DFT results

compound	space group	system	theory	remark	result
HfZrO₄	P2₁	Pt on the Hf site, an ordered alloy	HSE06	-	distance from the Pt atom to its nearest neighbour, O (charge +2) 1.86 Å; displacement of the Pt atom from the lattice site (charge +2) 0.37 Å; distance from the Pt atom to its nearest neighbour, O (charge +1) 1.92 Å; displacement of the Pt atom from the lattice site (charge +1) 0.35 Å; distance from the Pt atom to its nearest neighbour, O (charge 0) 1.98 Å; displacement of the Pt atom from the lattice site (charge 0) 0.35 Å
decomposition of surface-bound HCOOH to surface-bound HCOO and H on Mo(321) with 9.0 coadsorbed CO per nm²	-	1.11 nm² cell	r²SCAN+rVV10//rev-vdW-DF2	the same calculation in rev-vdW-DF2 missed its lab check on clean surfaces' barriers; the layer has a lower arrangement that the search missed; the search may have missed a lower arrangement of the layer	energy of the transition state less that on the clean surface, both relative to the gas 0.84 eV
(100)-oriented Si slab with a 2×1 reconstruction and every dimer atom singly terminated by F	-	one impact of a neutral 50 eV Ar atom, incident at 75° from the normal, on a line that passes 1.24 Å from F 1.5 Å above the top and 0.74 Å from F 1.5 Å above the top, slab at 0 K	r²SCAN molecular dynamics	one trajectory, not a mean	greatest depth of the Ar (below the host's highest atom, negative above it) -3.02 Å; closest approach of the projectile to any F atom 1.67 Å; closest approach of the projectile to any Si atom 3.11 Å; greatest recoil energy of any of the slab's Si atoms 3.51 eV; greatest recoil energy of any of the slab's F atoms 3.42 eV
elementary step AlH₂(CH₃)* → AlH₂* + CH₃* over Al/Cu-terminated CuAl₂(101) (θ phase)	-	-	rev-vdW-DF2	this method missed its lab check	activation barrier from the adsorbed reactant 0.57 eV; energy of the transition state relative to the gas-phase reactant -1.06 eV
the reaction Ir(acac)(CO)2* → Ir(CH3C(O)CC(CH3)O)(CO)2* + H* on Ir(211) precovered with 1.6 acac per nm²	-	1.82 nm² cell, acac: acetylacetonate	optB88-vdW//rev-vdW-DF2	the same calculation in rev-vdW-DF2 missed its lab check on clean surfaces' barriers; the layer rearranges into a higher form than its reference, and a lower one may exist; the layer has a lower arrangement that the search missed; the search may have missed a lower arrangement of the layer	activation barrier from the adsorbed reactant 0.53 eV
Pt2Al3	P-3m1	free-standing 1.48 nm thick (01-12) film, 21 atomic layers	PBEsol on rescaled r²SCAN geometries	not checked against measurements	excess energy over the bulk crystal (0 K) 0.230 eV/atom; excess energy per nominal surface area (0 K) 1.72 J/m²
beta-Si₃N₄	-	Nb on the Si site, charge 0, spin 1/2, about Cs symmetry, nucleus: Si with 4 N at 1.71 to 1.76 Å, 3.0 Å from the atom with the most spin, mean of 2 alike	PBEsol on HSE06 geometries	-	net spin on the atom (in its Voronoi cell) 0.025 electrons
tetragonal SrTiO₃	I4/mcm	Ir on the Ti site, charge -1	r²SCAN	such values missed their lab check	initial-state O 1s binding-energy shift from the perfect crystal (mean over 6 atoms 2.0 Å from the defect's centre) 0.53 eV
zinc-blende ZnS	F4̄3m	B interstitial, in the lowest form on its migration path	PBEsol	a rival form or path lies close; not checked against measurements	relaxation volume (charge -1, Fermi level at the valence band top) 15.9 Å³; relaxation volume (charge -1, Fermi level at the conduction band bottom) 7.2 Å³
hcp-Ru STGB (101̄3)[12̄10] with F solute	-	one solute atom per 0.67 nm²	PBEsol	only its sign in r2SCAN was checked against measurements	Rice-Wang change in the work of separation per solute atom (negative if embrittling) (solute at its most stable site on either fracture surface) -4.21 eV
monoclinic HfO₂(001) bearing 7.6 bridging OH per nm² (hydroxylated)	-	reaction O-H* + (O)2GaMe* → (O)3Ga* + CH4 (later ligand exchange; following O-H* + GaMe3 → O-GaMe2* + CH4 and then O-H* + O-GaMe2* → (O)2GaMe* + CH4; the grafted Ga is bonded to three O of the surface), 1.06 nm² cell	HSE06-D3(BJ)//r²SCAN+rVV10	-	calculated gap of the thin slab with its surface states (before the step) 5.86 eV; highest occupied level of the slab (before the step, relative to vacuum) -7.63 eV; lowest unoccupied level of the slab (before the step, relative to vacuum) -1.77 eV; calculated gap of the thin slab with its surface states (at the transition state) 5.24 eV
transition state of the gas-phase ligand exchange Pt(CH3)2(cod) + GeH4 → PtH(CH3)(cod) + GeH3CH3	-	singlet path, step 1 of 2; cod: 1,5-cyclooctadiene	ωB97X-D3(BJ)	-	Ge-C distance (bond that the reaction forms) 3.08 Å; Ge-C Mayer bond order (bond that the reaction forms) 0.03
the aqueous equilibrium [CrO2(OH)2] + C2H5NO2 ⇌ [CrO3(C2H5NO2)] + H2O	-	ligand, in any protonation state: glycinate	r²SCAN-D4/SMD//B3LYP-D4 with 12 explicit outer waters	not checked against measurements, and ωB97M-V/SMD's mean absolute error on binding constants is 2.5 log units; a species often fell apart among outer waters	log10 of the equilibrium constant at 25 °C 3.6
reaction Ru(EtCp)* + H* → Ru* + EtCpH* on Al/Ru-terminated RuAl(110)	-	EtCpH: 1-ethylcyclopentadiene	harmonic transition-state theory on RPBE//rev-vdW-DF2	DFT didn't follow the whole path	log10 of the forward rate constant in s⁻¹ (200 °C, per site at unit coverages) -15.1; log10 of the forward rate constant in s⁻¹ (300 °C, per site at unit coverages) -10.4; log10 of the forward rate constant in s⁻¹ (400 °C, per site at unit coverages) -7.0; log10 of the backward rate constant in s⁻¹ (300 °C, per site at unit coverages) 6.2
α-cristobalite SiO₂ (101) with silanol number αOH = 4.9 nm⁻² (single silanols)	-	O atom (in C5CrO5; bonded to C) of the adsorbed product of the step Cr(CO)6 → Cr(CO)5* + CO, coverage 0.61 per nm²	r²SCAN on r²SCAN+rVV10 geometries	the product may have lower forms	Bader charge of O (ground state) -1.17 e; Bader charge of O (with the core hole, counting its charge) -0.68 e; adsorbate's gain of Bader electrons with the core hole (which overstates the charge transfer) 0.08
Al(CH₃)₃_ads on rhodium (100)	-	-	detailed balance with unit sticking on rev-vdW-DF2	this method missed its lab check on binding energies	log10 of the desorption rate constant in s⁻¹ (200 °C) -5.1; log10 of the desorption rate constant in s⁻¹ (300 °C) -0.9; log10 of the desorption rate constant in s⁻¹ (400 °C) 2.0
an O vacancy near the interface of Al2O3 on In-terminated InAs(001)	-	0.4 Å into the amorphous Al2O3 from interface 1, the upper cation-terminated (001) face of InAs against Al2O3, total charge +1, reaction: H in the O vacancy → the vacancy + H on a nearby anion	HISS	one path at one site in one model; an end point may not be fully relaxed; not checked against measurements	forward barrier 1.81 eV; reverse barrier 1.18 eV; reaction energy (final less initial state) 0.63 eV
SiH₃N(CH₃)₂* → N(CH₃)₂* + SiH₃* on PF₃-precovered (2.6 nm⁻²) Ni/Si-terminated NiSi(111)	-	1.16 nm² cell	optB88-vdW//rev-vdW-DF2	the same calculation in rev-vdW-DF2 missed its lab check on clean surfaces' barriers; the layer rearranges into a higher form than its reference, and a lower one may exist; an adsorbed state may be short-lived; the saddle has no imaginary mode on a rigid slab	activation barrier from the adsorbed reactant 0.19 eV
RhH₂Cl···BH₂Cl product complex formed by gas-phase ligand exchange between RhHCl₂ and BH₃	-	triplet	ωB97X-D3(BJ)	-	entropy at 298 K and 1 bar relative to the separated reactants -145.9 J/(mol K); Rh-B distance (additional bond between the two reactants) 2.12 Å; Rh-B Mayer bond order (additional bond between the two reactants) 0.45; Rh-H distance (additional bond between the two reactants) 1.99 Å; Rh-H Mayer bond order (additional bond between the two reactants) 0.22; total Hirshfeld charge on the first reactant's atoms 0.11 e
H at an interstitial site in amorphous In-Al oxide (In:Al = 2:1 at. ratio)	-	charge +1, as a hydroxyl whose O is bonded to In at 2.14 Å, In at 2.28 Å, In at 2.35 Å, with the next O 1.79 Å from H	r²SCAN	a learned potential made the glass; this method's wavenumbers just missed their lab check	harmonic O-H stretch wavenumber 3338 cm-1; O-H bond length 0.984 Å; Bader charge of H 0.61 e
reaction Ni(CH2CHCH2)(Cp)* → Ni(CH2CHCH)(Cp)* + H* on Al/Ni-terminated NiAl(110) precovered with 5.3 CH3 per nm²	-	0.94 nm² cell	harmonic transition-state theory on RPBE//rev-vdW-DF2	may be too fast, as any rise to the separated fragments isn't counted; the reactant is unbound in this method, so this means little	log10 of the forward rate constant in s⁻¹ (200 °C) -3.7; log10 of the forward rate constant in s⁻¹ (300 °C) -0.8; log10 of the forward rate constant in s⁻¹ (400 °C) 1.1
InGaZnO₄	P2/m	N on the O site adjacent to Li on the Zn site, with its cations ordered, on the O site with 2 Ga + 2 Zn neighbours at a mean 2.03 Å, net spin 1 μB at charge +3 and 2 μB at charge +2, in a metastable form at charge +3	HSE06	it has rearranged away from the named sites; one charge is never the lowest (negative U); one charge would lose its carrier to a band; such energies were too low in their lab check	vertical emission energy if radiative (electron capture at charge +3) 1.57 eV; vertical photoionization energy (hole release from charge +3) 1.45 eV
fluorinated α-Al₂O₃(0001), θ(F) = 10.2 nm⁻²	-	ligand transfer F* + GeCl4 → Cl* + GeFCl3, which hands Cl to a top Al atom (originally bonded to 2 O and 2 F), 1.37 nm² cell	r²SCAN+rVV10	the starting site has a lower form	length of the new Cl-Al bond in the product 2.06 Å
rutile GeO₂	-	Zn on the Ge site, charge 0, spin 1, about Cs symmetry, nucleus: Ge with 6 O at 1.82 to 1.95 Å, 1.95 Å from the atom with the most spin	r²SCAN on HSE06 geometries	-	quadrupole coupling eQVzz/h of ⁷³Ge 17.5 MHz; net spin on the atom (in its Voronoi cell) -0.009 electrons